Calculated properties

r²SCAN run on orthorhombic FeIr5 [#65], under uniaxial strain of +2.4% in the [100] direction, other dimensions fixed finished: DOS within ~0.4 eV of EF = 0.916 states/eV per atom, highest Γ-point phonon frequency of the simulation cell = 209.9 cm-1, max. atomic spin moment ms = 3.301 μB, ΔE vs. the undeformed cell = 12.30 meV per atom, tension-positive uniaxial stress = 11.51 GPa
LDA run on Sb4Al4NAs7 [R3m] finished: DOS within ~0.4 eV of EF = 0.359 states/eV per atom
GGA-PBEsol run on orthorhombic LaCu2Si2 [#69] finished: DOS within ~0.4 eV of EF = 0.297 states/eV per atom, shear modulus (VRH average) = 75.06 GPa, modulus of elasticity (Hill average) = 186.0 GPa, highest Γ-point phonon frequency of the simulation cell = 382.4 cm-1, Poisson's ratio (Voigt–Reuss–Hill average) = 0.239, polycrystalline longitudinal elastic wave velocity vl = 5.827 km/s
LDA run on hexagonal Ta5WN6 [#174] finished: DOS within ~0.4 eV of EF = 0.288 states/eV per atom
GGA-PBEsol run on orthorhombic Ti3Ta2NbV3Ru3 [#35] finished: DOS within ~0.4 eV of EF = 0.939 states/eV per atom, shear modulus (VRH average) = 91.00 GPa, modulus of elasticity (Hill average) = 238.3 GPa, Poisson's ratio (Voigt–Reuss–Hill average) = 0.309, polycrystalline longitudinal elastic wave velocity vl = 5.788 km/s, transverse sound velocity vt of the polycrystalline aggregate = 3.041 km/s
rVV10 run on orthorhombic CoCuCrS4 [#16] finished: DOS within ~0.4 eV of EF = 0.488 states/eV per atom, spin polarisation near the Fermi level = -56.11 %, shear modulus (VRH average) = 14.62 GPa, modulus of elasticity (Hill average) = 37.98 GPa, highest Γ-point phonon frequency of the simulation cell = 455.5 cm-1, max. atomic spin moment ms = 1.469 μB
rVV10 run on trigonal Mo3SnS7Te [#156], ε_[1-100] = -0.5%, uniaxial finished: DOS within ~0.4 eV of EF = 0.116 states/eV per atom, ΔE vs. the undeformed cell = 0.248 meV per atom, tension-positive uniaxial stress = -0.775 GPa
LAK run on monoclinic Y3LuGaB3 [#8] finished: DOS within ~0.4 eV of EF = 0.572 states/eV per atom
TASK run on triclinic TiSnS2Se2 [#1] finished: DOS within ~0.4 eV of EF = 0.117 states/eV per atom
GGA-PBEsol run on tetragonal TiC [#139] finished: DOS within ~0.4 eV of EF = 0.161 states/eV per atom, highest Γ-point phonon frequency of the simulation cell = 599.3 cm-1
r2SCAN-L run on HfCu3Se4 [P-43m] finished: DOS within ~0.4 eV of EF = 0.714 states/eV per atom
GGA-PBEsol run on tetragonal CrNi4 [#87] finished: DOS within ~0.4 eV of EF = 1.344 states/eV per atom